According to DD-PBE0 on HSE06 geometries, Ca on Al's site next to Sc on Al's site in wurtzite AlN (P63mc) (charge +1, spin 1, about Cs symmetry, nucleus: N with 3 Al at 1.90 to 1.94 Å and 1 Ca at 2.22 Å, with the most spin, mean of 2 alike) has an isotropic hyperfine parameter A_iso of ¹⁴N of 11.3 MHz, a ¹⁴N anisotropic hyperfine constant b (A∥ = a + 2b) of 17.9 MHz, a ¹⁴N nuclear quadrupole coupling constant of 5.18 MHz and a Voronoi spin population of the atom of 0.753 electrons.